Relaxed structures from a DFT study of Ta on Si's site at the Si core of the 30° Shockley partial in SiC (F-43m)

They can include metastable forms and reference structures, such as a clean host or a free molecule. Learned potentials proposed many of the starting structures, and made any amorphous part.

The defect in the dipole's cell (C288Si287Ta, net moment 1 μB), relaxed in r2SCAN:
576
Lattice="16.4965 -15.1155 0.7512 15.6266 15.1155 -0.6638 0 0 12.3218" pbc="T T T"
C 9.609 7.227 -0.282
Si 20.341 5.346 -0.164
C 20.322 7.225 -0.169
Si 11.409 7.844 -0.193
Si 22.091 7.861 -0.224
C 11.43 9.737 -0.174
C 16.853 2.195 -0.058
Si 13.273 2.822 -0.095
Si 18.617 2.829 -0.081
C 13.225 4.707 -0.146
C 18.573 4.713 -0.124
Si 15.005 5.335 -0.124
C 14.989 7.221 -0.134
Si 16.769 7.849 -0.128
C 16.774 9.735 -0.102
Si 13.226 10.369 -0.108
Si 18.551 10.361 -0.12
C 18.574 12.247 -0.068
Si 11.667 0.299 0.038
C 13.282 12.263 -0.034
Si 15.079 12.898 -0.016
C 9.974 -0.363 0.114
C 24.154 -2.799 0.239
Si 9.988 -2.252 0.229
Si 20.613 -2.191 0.16
Si 8.252 -4.814 0.369
Si 24.279 -4.698 0.357
C 8.273 -2.994 0.362
C 6.463 -5.391 0.456
Si 4.709 -2.234 0.55
Ta 26.117 -2.129 0.639
C 4.737 -0.337 0.66
Si 3.051 0.319 0.747
C 31.687 -0.32 0.852
Si 29.933 0.322 0.91
C 3.238 2.211 0.916
C 26.331 -0.12 1.049
Si 5.059 2.821 0.975
C 5.099 4.714 1.056
Si 26.527 2.9 1.151
C 26.546 4.772 1.178
Si 6.905 5.32 1.185
Si 8.709 7.876 1.228
C 7.369 -0.501 1.26
C 8.785 2.145 1.315
C 24.742 2.38 1.275
C 10.526 4.7 1.323
Si 22.994 5.392 1.293
C 22.982 7.259 1.3
Si 10.566 2.809 1.381
Si 21.271 2.846 1.404
C 15.904 4.709 1.425
C 21.236 4.729 1.368
Si 12.316 5.33 1.377
Si 17.678 5.338 1.416
C 12.308 7.219 1.361
C 17.659 7.222 1.408
Si 14.096 7.849 1.404
Si 19.434 7.85 1.381
C 14.111 9.74 1.432
C 19.432 9.731 1.402
Si 15.897 10.369 1.449
C 23.091 -0.303 1.49
Si 19.598 0.319 1.547
C 14.181 2.193 1.469
C 19.516 2.204 1.464
Si 15.952 2.824 1.47
C 15.943 12.26 1.514
Si 17.727 12.895 1.5
C 12.524 -0.325 1.617
C 17.843 -0.319 1.579
Si 9.001 0.269 1.57
Si 14.279 0.308 1.579
Si 24.711 0.578 1.649
C 14.402 -12.897 1.702
Si 16.186 -12.27 1.677
C 16.231 -10.38 1.735
Si 18.017 -9.755 1.743
Si 16.216 -4.719 1.735
C 16.168 -2.834 1.684
Si 12.607 -2.21 1.704
Si 17.935 -2.204 1.677
Si 12.691 -9.732 1.786
C 12.69 -7.852 1.801
C 18.029 -7.865 1.764
Si 14.464 -7.229 1.767
Si 19.816 -7.24 1.795
C 14.443 -5.346 1.752
C 19.803 -5.349 1.774
Si 10.886 -4.733 1.818
Si 21.588 -4.715 1.816
C 10.854 -2.852 1.781
C 21.528 -2.824 1.753
Si 7.36 -2.303 1.842
Si 23.298 -2.162 1.752
C 23.415 -7.884 1.91
Si 9.135 -7.245 1.901
C 9.123 -5.377 1.912
C 25.22 -5.316 1.943
Si 5.577 -4.763 2.011
C 5.592 -2.891 2.04
Si 27.038 -4.734 2.109
Si 5.799 0.275 2.116
C 27.162 -2.846 2.273
Si 28.937 -2.205 2.291
C 2.194 -0.325 2.281
Si 0.448 0.317 2.334
C 29.04 -0.307 2.437
C 5.99 2.155 2.505
Si 27.316 0.381 2.559
C 27.391 2.264 2.678
Si 25.661 5.392 2.741
Si 7.817 2.745 2.778
Si 23.886 2.964 2.844
C 7.814 4.665 2.762
C 23.874 4.813 2.827
Si 9.607 5.321 2.834
C 9.61 7.231 2.798
C 22.163 2.229 2.947
C 13.221 4.703 2.935
Si 20.343 5.35 2.916
C 14.99 7.221 2.946
C 20.324 7.23 2.91
Si 11.409 7.849 2.888
Si 22.094 7.87 2.856
C 11.431 9.743 2.912
Si 22.223 0.336 3.044
C 11.483 2.183 2.963
C 16.856 2.197 3.021
Si 13.267 2.816 2.987
Si 18.619 2.831 2.999
C 18.575 4.715 2.956
Si 15.004 5.333 2.957
Si 16.771 7.85 2.953
C 16.781 9.739 2.978
Si 13.228 10.372 2.977
Si 18.562 10.367 2.96
C 18.606 12.259 3.011
C 15.19 -0.322 3.123
C 20.484 -0.308 3.115
Si 11.584 0.302 3.131
Si 16.943 0.311 3.105
C 13.296 12.265 3.068
Si 15.08 12.898 3.077
C 17.062 -12.902 3.207
Si 18.858 -12.274 3.215
C 13.508 -2.84 3.243
C 18.845 -2.832 3.243
Si 15.268 -2.206 3.212
C 9.79 -0.342 3.215
Si 13.539 -12.249 3.268
C 13.572 -10.364 3.311
C 18.907 -10.382 3.284
Si 20.703 -9.762 3.336
Si 15.35 -9.743 3.285
C 15.355 -7.857 3.303
C 20.722 -7.863 3.35
Si 17.135 -7.233 3.3
C 11.784 -5.355 3.343
C 17.117 -5.346 3.285
Si 13.55 -4.722 3.293
Si 18.897 -4.719 3.298
Si 9.943 -2.218 3.314
Si 20.617 -2.193 3.256
C 10.031 -7.86 3.415
Si 11.801 -7.232 3.353
Si 22.517 -7.236 3.422
C 22.523 -5.324 3.384
Si 24.321 -4.669 3.448
C 24.343 -2.739 3.377
C 6.456 -5.372 3.537
Si 8.217 -4.734 3.456
C 8.18 -2.816 3.454
Si 4.771 -2.242 3.626
Si 26.202 -2.174 3.75
C 4.95 -0.348 3.717
Si 3.15 0.304 3.81
C 31.665 -0.321 3.94
Si 29.92 0.325 4.003
Si 24.767 0.543 3.99
C 3.263 2.199 3.99
Si 5.074 2.811 4.048
C 26.419 -0.301 4.073
C 5.105 4.71 4.129
Si 26.54 2.921 4.245
C 26.549 4.785 4.264
Si 6.907 5.32 4.261
Si 8.71 7.876 4.311
C 8.751 2.127 4.414
C 24.782 2.359 4.361
C 10.518 4.692 4.405
C 21.233 4.732 4.45
Si 22.99 5.398 4.383
C 12.307 7.216 4.44
C 22.981 7.263 4.382
C 14.183 2.192 4.546
C 19.511 2.206 4.545
Si 10.552 2.795 4.468
Si 15.953 2.823 4.549
Si 21.266 2.849 4.489
C 15.905 4.708 4.504
Si 12.313 5.325 4.458
Si 17.679 5.338 4.496
C 17.659 7.221 4.488
Si 14.096 7.846 4.483
Si 19.433 7.848 4.462
C 14.114 9.737 4.512
C 19.431 9.728 4.486
Si 15.9 10.367 4.529
C 23.191 -0.27 4.601
Si 14.282 0.307 4.64
Si 19.586 0.321 4.637
C 15.951 12.258 4.593
Si 17.733 12.895 4.574
C 12.531 -0.328 4.664
C 17.834 -0.318 4.663
C 14.402 -12.895 4.787
Si 16.185 -12.267 4.76
C 16.231 -10.377 4.816
Si 18.018 -9.749 4.824
C 18.032 -7.859 4.844
Si 14.465 -7.228 4.849
C 14.444 -5.345 4.835
Si 16.217 -4.718 4.817
C 10.854 -2.857 4.835
C 16.167 -2.834 4.767
C 21.574 -2.807 4.828
Si 12.607 -2.213 4.771
Si 17.934 -2.202 4.76
Si 8.928 0.262 4.822
Si 12.695 -9.727 4.869
C 12.692 -7.849 4.885
Si 19.821 -7.233 4.877
C 19.814 -5.34 4.854
Si 10.887 -4.736 4.885
Si 21.604 -4.702 4.897
Si 23.365 -2.137 4.852
C 23.417 -7.884 4.99
Si 9.134 -7.246 4.963
C 9.124 -5.38 4.958
C 25.222 -5.326 5.03
Si 5.574 -4.768 5.104
Si 7.338 -2.296 5.104
Si 27.03 -4.727 5.192
C 5.58 -2.9 5.152
C 27.072 -2.832 5.294
C 2.207 -0.323 5.327
Si 28.891 -2.208 5.361
Si 0.456 0.317 5.391
Si 5.722 0.291 5.369
C 29.011 -0.312 5.531
Si 27.255 0.342 5.627
C 5.957 2.179 5.603
C 7.341 -0.489 5.683
C 27.38 2.236 5.749
C 7.808 4.673 5.844
Si 25.654 5.395 5.823
Si 7.798 2.76 5.869
Si 23.893 2.915 5.909
C 23.877 4.785 5.901
Si 9.606 5.321 5.916
C 9.61 7.228 5.879
Si 22.091 7.863 5.939
C 11.5 2.183 6.041
C 22.159 2.228 6.021
C 13.226 4.703 6.013
C 18.572 4.714 6.037
Si 15.006 5.333 6.036
Si 20.34 5.348 5.997
C 14.991 7.219 6.026
C 20.322 7.226 5.992
Si 11.409 7.847 5.965
Si 16.77 7.848 6.033
C 11.43 9.742 5.984
Si 18.553 10.361 6.041
Si 22.253 0.345 6.106
C 16.852 2.196 6.103
Si 13.273 2.821 6.065
Si 18.615 2.83 6.08
C 16.777 9.734 6.059
Si 13.226 10.367 6.053
C 18.578 12.246 6.094
C 13.278 12.259 6.13
Si 15.077 12.896 6.148
C 15.171 -0.32 6.206
C 20.499 -0.303 6.178
Si 11.667 0.299 6.199
Si 16.932 0.311 6.186
C 17.067 -12.903 6.282
Si 13.531 -12.262 6.349
Si 18.863 -12.275 6.291
C 13.496 -2.836 6.324
C 18.853 -2.83 6.317
Si 15.259 -2.205 6.292
Si 20.629 -2.187 6.326
C 9.974 -0.363 6.275
C 13.568 -10.373 6.393
C 18.908 -10.384 6.359
Si 20.704 -9.767 6.413
Si 15.347 -9.748 6.366
C 15.355 -7.86 6.384
C 20.722 -7.868 6.429
Si 11.796 -7.228 6.435
Si 17.135 -7.234 6.381
C 11.774 -5.349 6.424
C 17.12 -5.346 6.364
Si 13.544 -4.72 6.374
Si 18.9 -4.717 6.376
Si 9.988 -2.252 6.39
C 10.021 -7.848 6.498
Si 22.516 -7.241 6.503
C 22.519 -5.332 6.467
Si 8.252 -4.814 6.53
Si 24.316 -4.681 6.534
C 8.274 -2.994 6.523
C 24.322 -2.758 6.475
C 6.463 -5.39 6.618
Si 4.711 -2.234 6.712
Si 26.152 -2.175 6.813
C 4.738 -0.337 6.822
Si 3.052 0.319 6.909
C 31.686 -0.322 7.012
C 26.306 -0.288 7.135
Si 29.931 0.317 7.07
C 3.239 2.21 7.078
Si 5.059 2.82 7.136
C 5.098 4.713 7.217
Si 26.523 2.895 7.312
C 26.543 4.767 7.34
Si 6.904 5.318 7.346
C 7.37 -0.502 7.422
C 24.751 2.349 7.429
Si 8.709 7.868 7.392
C 8.785 2.144 7.476
Si 10.566 2.807 7.541
C 10.526 4.698 7.483
C 21.234 4.73 7.53
Si 12.317 5.325 7.534
Si 22.992 5.391 7.456
C 12.31 7.21 7.514
C 22.981 7.258 7.462
Si 19.433 7.85 7.543
C 14.18 2.192 7.63
C 19.513 2.205 7.624
Si 15.951 2.823 7.631
Si 21.269 2.847 7.565
C 15.904 4.708 7.586
Si 17.678 5.338 7.577
C 17.659 7.221 7.569
Si 14.096 7.845 7.562
C 14.113 9.735 7.589
C 19.433 9.73 7.563
Si 15.898 10.366 7.609
C 17.839 -0.319 7.737
C 23.086 -0.308 7.651
Si 9.002 0.269 7.731
Si 14.278 0.308 7.739
Si 19.593 0.32 7.706
C 15.945 12.257 7.672
Si 17.728 12.893 7.66
Si 16.187 -12.272 7.839
C 16.165 -2.835 7.841
Si 17.931 -2.204 7.833
C 12.523 -0.326 7.777
Si 24.727 0.529 7.763
C 14.403 -12.902 7.864
C 16.231 -10.382 7.896
Si 18.017 -9.755 7.904
Si 12.689 -9.736 7.947
C 18.03 -7.865 7.924
Si 14.462 -7.232 7.927
C 14.442 -5.348 7.912
C 19.807 -5.348 7.934
Si 16.215 -4.72 7.895
C 10.853 -2.852 7.942
C 21.549 -2.823 7.908
Si 12.607 -2.21 7.865
Si 23.328 -2.16 7.925
C 12.688 -7.856 7.962
Si 19.818 -7.239 7.956
Si 10.885 -4.733 7.979
Si 21.593 -4.712 7.977
Si 7.36 -2.303 8.004
C 23.415 -7.887 8.072
Si 9.133 -7.244 8.063
C 9.123 -5.377 8.074
C 25.22 -5.335 8.111
Si 5.577 -4.762 8.173
C 5.593 -2.891 8.201
Si 27.03 -4.74 8.262
C 27.069 -2.844 8.334
Si 5.799 0.274 8.277
Si 28.89 -2.222 8.428
C 2.193 -0.327 8.442
Si 0.446 0.314 8.494
C 29.029 -0.325 8.589
Si 27.294 0.317 8.689
C 5.989 2.153 8.666
C 27.376 2.22 8.822
Si 7.816 2.743 8.939
C 7.812 4.661 8.923
Si 25.658 5.387 8.901
Si 23.888 2.947 8.997
C 23.874 4.8 8.984
Si 9.606 5.314 8.995
C 9.608 7.219 8.959
Si 11.41 7.832 9.038
Si 22.093 7.869 9.018
C 11.434 9.713 9.048
C 11.482 2.182 9.124
C 22.16 2.225 9.104
Si 13.266 2.816 9.148
C 13.221 4.702 9.095
C 18.574 4.714 9.117
Si 15.003 5.332 9.118
Si 20.342 5.35 9.077
C 14.989 7.22 9.107
C 20.323 7.23 9.072
Si 16.771 7.849 9.114
C 16.781 9.738 9.139
Si 13.223 10.36 9.13
Si 18.561 10.366 9.121
Si 22.213 0.332 9.197
C 16.855 2.196 9.183
Si 18.617 2.831 9.16
C 13.281 12.254 9.202
C 18.606 12.258 9.171
Si 15.071 12.894 9.225
C 15.189 -0.322 9.285
C 20.476 -0.311 9.27
Si 11.584 0.301 9.292
Si 16.942 0.31 9.265
C 17.061 -12.905 9.368
Si 13.528 -12.268 9.424
Si 18.857 -12.276 9.376
C 18.904 -10.385 9.445
Si 15.344 -9.751 9.446
C 17.113 -5.35 9.444
C 13.507 -2.841 9.404
C 18.834 -2.835 9.393
Si 15.267 -2.207 9.372
Si 20.602 -2.198 9.401
C 9.79 -0.343 9.376
C 13.565 -10.377 9.471
Si 20.701 -9.765 9.497
C 15.351 -7.863 9.464
C 20.718 -7.868 9.511
Si 11.8 -7.234 9.514
Si 17.131 -7.237 9.461
C 11.783 -5.357 9.503
C 22.515 -5.333 9.547
Si 13.549 -4.723 9.454
Si 18.891 -4.722 9.455
C 24.318 -2.756 9.545
Si 9.943 -2.219 9.475
C 10.029 -7.864 9.576
Si 22.513 -7.243 9.584
Si 8.217 -4.734 9.617
Si 24.312 -4.684 9.61
C 8.18 -2.817 9.616
C 6.455 -5.372 9.699
Si 4.771 -2.243 9.787
Si 26.178 -2.207 9.868
C 4.949 -0.349 9.878
Si 3.149 0.302 9.971
C 31.658 -0.325 10.097
Si 24.766 0.519 10.127
C 26.409 -0.335 10.244
Si 29.909 0.317 10.158
C 3.261 2.197 10.151
Si 5.073 2.808 10.208
C 5.102 4.705 10.29
Si 26.536 2.903 10.395
C 26.547 4.773 10.419
Si 6.904 5.314 10.422
C 24.778 2.336 10.516
Si 22.991 5.394 10.54
C 22.981 7.259 10.541
Si 8.704 7.862 10.47
C 8.75 2.125 10.575
Si 10.552 2.793 10.629
Si 21.266 2.847 10.647
C 10.518 4.689 10.567
C 21.233 4.73 10.609
Si 12.312 5.323 10.619
C 12.305 7.214 10.6
C 17.658 7.221 10.65
Si 14.094 7.845 10.644
Si 19.432 7.848 10.624
C 19.43 9.728 10.647
C 23.178 -0.279 10.747
C 14.183 2.192 10.708
C 19.51 2.204 10.705
Si 15.953 2.823 10.711
C 15.904 4.708 10.666
Si 17.678 5.337 10.657
C 14.11 9.736 10.671
Si 15.897 10.367 10.688
C 15.944 12.258 10.747
Si 17.729 12.895 10.732
C 12.531 -0.329 10.825
C 17.833 -0.32 10.824
Si 14.282 0.307 10.802
Si 19.585 0.319 10.796
C 14.396 -12.903 10.944
Si 16.181 -12.271 10.919
C 16.164 -2.836 10.926
Si 12.607 -2.213 10.932
Si 17.93 -2.205 10.917
C 16.227 -10.382 10.976
Si 18.013 -9.754 10.985
Si 12.691 -9.733 11.028
C 12.689 -7.854 11.044
C 18.026 -7.864 11.004
Si 14.463 -7.231 11.01
Si 19.814 -7.24 11.037
C 14.442 -5.347 10.996
C 19.801 -5.348 11.013
Si 10.887 -4.737 11.045
Si 16.214 -4.721 10.977
C 10.854 -2.858 10.997
C 21.521 -2.817 10.965
Si 23.293 -2.157 10.98
Si 8.928 0.261 10.983
Si 9.134 -7.248 11.123
C 9.124 -5.382 11.119
Si 21.584 -4.712 11.053
C 23.412 -7.894 11.15
C 25.212 -5.345 11.189
Si 5.574 -4.768 11.265
Si 27.036 -4.783 11.326
C 5.579 -2.901 11.314
C 27.125 -2.925 11.343
Si 7.337 -2.296 11.265
Si 28.898 -2.219 11.502
C 2.205 -0.324 11.486
Si 0.452 0.315 11.55
Si 5.721 0.291 11.53
C 29.009 -0.32 11.692
C 7.341 -0.489 11.844
Si 27.258 0.338 11.796
C 5.956 2.178 11.765
C 27.383 2.242 11.899
Si 7.797 2.759 12.03
C 7.807 4.671 12.005
Si 25.655 5.391 11.981
Si 23.892 2.913 12.065
C 23.878 4.784 12.057
Si 9.605 5.32 12.078
C 11.5 2.184 12.203
C 22.159 2.226 12.18
C 20.5 -0.305 12.339
Si 16.934 0.31 12.348
Si 22.255 0.344 12.261
C 17.063 -12.905 12.442
C 15.173 -0.321 12.368
Si 13.529 -12.26 12.505
Si 18.86 -12.278 12.451
C 18.904 -10.387 12.52
Si 15.346 -9.748 12.527
C 15.353 -7.861 12.545
Si 17.133 -7.235 12.542
C 17.116 -5.348 12.525
Si 13.544 -4.72 12.535
Si 18.895 -4.72 12.537
C 13.498 -2.836 12.485
C 18.843 -2.833 12.479
Si 15.261 -2.206 12.454
C 13.568 -10.372 12.553
Si 20.7 -9.772 12.574
C 20.713 -7.877 12.59
Si 11.796 -7.229 12.595
C 22.494 -5.354 12.623
C 11.775 -5.35 12.585
C 10.022 -7.85 12.656
Si 22.505 -7.253 12.662
